DFT results

Formula  System  Functional  Remark  Arrhenius activation energy E_a,des for desorption of the intact molecule, T = 250 °C [eV]  log10 of the rate constant for non-dissociative desorption in s⁻¹ at 150 °C  log10 of the rate constant for non-dissociative desorption in s⁻¹ at 250 °C
amorphous SiO2 with 4.1 OH per nm²  (2,4-dimethylpentadienyl)(ethylcyclopentadienyl)ruthenium adsorbed on a full inhibitor layer of butylphosphonic acid (bound by BuPO3H2 + OH* → PC4H10O3* + H2O; 3.4 per nm²), 1.45 nm² cell  transition-state theory on HSE06-D3(BJ)//r2SCAN+rVV10  not checked against measurements; one patch of a glass that a learned potential made; the slab has a lower form; with estimated vibrations  0.63  11.3  12.8